PbSn4GeS2Te4 (Cm) / DFT-PBEsol / average distance d_avg from Ge to the 6 nearest atoms 2.901 Å / average distance d_avg from Pb to the 6 nearest atoms 3.104 Å
Ti4C2AsP (P-6m2), constrained to the Ti4C2SbP lattice / DFT-HSE06 / electronic density of states near the Fermi level (within about 0.2 eV) 0.531 states/eV per atom